orthorhombic Ca$_{5}$Ni$_{2}$Sb$_{6}$ (space group Pbam) was studied in GGA-PBE, where its unit-cell parameter a equals 12.50 Å, its cell length b equals 13.60 Å and its length of lattice vector c equals 4.315 Å.